Calculated properties

aqueous cleavage of the Sn-O bond of Sn(CH3)(OH)2-OSn(OH)2CH3 (a cluster model of a tin-oxo resist) by HF with H3O⁺, 3 additional explicit water molecules, 1 M preassociated etchant, incoming ligand binds to the metal first; ωB97M-V/SMD//B3LYP-D4 (remark: this method missed its lab check; the metal has fewer neighbors than in many solids, so may react far more easily than its film; the metal may hold too few waters; ωB97M-V's barriers on metals are below measured ones; forms with a further bridge, which can be much lower, were left out); gas-phase electronic part of the Gibbs energy barrier at 25 °C: 44.2 kJ/mol; continuum solvation part of the Gibbs energy barrier at 25 °C: -4.8 kJ/mol; zero-point part of the Gibbs energy barrier at 25 °C: -4.8 kJ/mol; thermal enthalpy part of the Gibbs energy barrier at 25 °C: -0.2 kJ/mol; entropic (-TΔS) part of the Gibbs energy barrier at 25 °C: -0.5 kJ/mol
amorphous Ta2O5 with a surface OH concentration of 4.7 per nm², reaction O-H* + O-Hf(NEtMe)3* → (O)2Hf(NEtMe)2* + HNEtMe (later ligand exchange; following O-H* + Hf(NEtMe)4 → O-Hf(NEtMe)3* + HNEtMe; the grafted Hf is bonded to one O and one OH of the surface), slab model with a 1.27 nm² lateral cell; r²SCAN+rVV10 (remark: one patch of a glass that a learned potential made); zero-point correction to the activation barrier (from an intermediate): 0.02 eV
cubic gallium arsenide, Ga-on-As antisite defect complexed with a Cu dopant on a Ga site (Ga_As–Cu_Ga), energetically preferred configuration in each charge state; HSE (remark: the spin is unsure); transition level above the valence band top at a hydrostatic volume change of -1.5% (0/-1): 0.457 eV; transition level above the valence band top at a hydrostatic volume change of +1.5% (0/-1): 0.509 eV; transition level above the valence band top at +2% biaxial strain in the (001) plane in the most favourable orientation (0/-1): 0.378 eV; transition level above the valence band top at -1% strain under uniaxial stress along [110] in the most favourable orientation (0/-1): 0.419 eV; transition level above the valence band top at +1% strain under uniaxial stress along [110] in the most favourable orientation (0/-1): 0.462 eV
the reaction SiIN(CH3)2* → N(CH3)2* + SiI* on Si-terminated HfSi(210) (axes b < c < a); harmonic transition-state theory on r²SCAN+rVV10//rev-vdW-DF2 (remark: the same calculation in rev-vdW-DF2 missed its lab check on barriers); log10 of the forward rate constant in s⁻¹ (200 °C): 3.0; log10 of the forward rate constant in s⁻¹ (300 °C): 4.8; log10 of the forward rate constant in s⁻¹ (400 °C): 6.1; log10 of the backward rate constant in s⁻¹ (300 °C, per site at unit coverages): 8.5
wurtzite AlN with Mg on 25% of the cation sites and Hf on 25% of the cation sites, with the dopants confined to every second basal plane, stress-free, Al24Mg12Hf12N48 cell, uniform polarization reversal through the layered hexagonal structure; r²SCAN+rVV10; volume per cation site (at the transition state): 22.94 Å³; c/a ratio (at the transition state): 1.247; calculated band gap (at the transition state): 2.21 eV
aqueous-phase reaction Si(GeH3)3-OH + OH⁻ breaking the Si-O bond (cluster model of SiGe), 3 extra explicit H2O, [etchant] = 1 M, associative pathway; B3LYP-D4/C-PCM (remark: this method missed its lab check); Gibbs energy rise at 25 °C (between the two points that set ωB97M-V's barrier): 69.1 kJ/mol
cubic indium oxide, Ga dopant on an In site complexed with a C dopant on an O site (Ga_In–C_O), charge +3, spin 1/2, on the In site with 6 O at a mean 2.19 Å, about C1 symmetry, nucleus: Ga with 3 O at 1.85 to 1.86 Å and 1 C at 1.91 Å, part of the defect, 3.31 Å from the atom with the most spin; DD-PBE0 on HSE06 geometries (remark: probably depends on the cell's size; the isotropic part lacks core polarization); isotropic ⁶⁹Ga hyperfine coupling a: 6.18 MHz; axial ⁶⁹Ga hyperfine coupling b (A∥ = a + 2b): 4.73 MHz
an O vacancy near the interface of orthorhombic HfO2(100) on amorphous SiO2, 4.6 Å into the amorphous SiO2 from interface 2, at a site bonded to 2 Si; r²SCAN (remark: one site in one model; not converged with the cell's size; the same calculation in HSE06 missed its lab check); transition level above valence band of orthorhombic HfO2 (+2/0): 1.38 eV
amorphous oxide of Ga and Zn in the atomic ratio 2:1, Ga atom (bonded to 4 O and 1 H; to 5 O without the defect; 1.79 Å from the defect) at an O vacancy holding one H (charge +1; as H on metal; the missing O was bonded to 2 Ga and 2 Zn; nearest metals Zn at 1.9 Å, Ga at 1.9 Å, Zn at 2.4 Å, Ga at 2.4 Å and Zn at 3.4 Å); HSE06 on r²SCAN geometries (remark: such values missed their lab check; a learned potential made the glass); quadrupole coupling C_Q of ⁷¹Ga: -21.4 MHz
amorphous oxide of In and Ga in the atomic ratio 2:1, O atom (bonded to 1 In and 2 Ga; 3.84 Å from the defect) at interstitial H (charge +1; as a hydroxyl; nearest metals In at 2.5 Å, In at 2.6 Å, In at 2.8 Å, Ga at 2.9 Å and In at 3.0 Å); r²SCAN (remark: such values missed their lab check; a learned potential made the glass; includes a lasting rearrangement of the glass); quadrupole coupling C_Q of ¹⁷O: 4.97 MHz; field-gradient asymmetry η: 0.83
4H-silicon carbide, C-on-Si antisite defect complexed with a C-on-Si antisite defect (C_Si–C_Si), 4H polytype, charge +1, spin 1/2, on the quasi-cubic site of Si and the quasi-cubic site of Si, about C1 symmetry, nucleus: C with 1 C at 1.56 Å and 2 Si at 1.90 to 1.91 Å, with the most spin; r²SCAN on HSE06 geometries (remark: in a test radical the isotropic part was over 25% off the all-electron value); isotropic ¹³C hyperfine coupling a: 152 MHz; axial ¹³C hyperfine coupling b (A∥ = a + 2b): 64.1 MHz
the gas-phase protolysis TaH3Cp2 + HI → TaH2Cp2I + H2; PBE0-D3(BJ)//ωB97X-D3(BJ) (remark: the same calculation in ωB97M-V missed its lab check on transition metals' reaction enthalpies); reaction enthalpy at 298 K: -98.9 kJ/mol